Calculated properties

compound, system, functional, remark, harmonic wavenumber (intensity-weighted mean) [cm-1]
α-cristobalite SiO2(101) surface with 4.9 single silanol groups per nm², "band of the O-H stretch of weakly hydrogen-bonded OH bonded to Si (the lower in wavenumber of 2 such; 4 modes per cell) at the reacting site after the step O-SiMe3* + BCl3 → O-BCl2* + SiMe3Cl (earlier: SiMe3(NMe2) binds at O-H and loses NMe2 as HNMe2), A_cell = 1.6 nm²", rev-vdW-DF2, such values missed their lab check in r2SCAN+rVV10; the product may have lower forms, 3607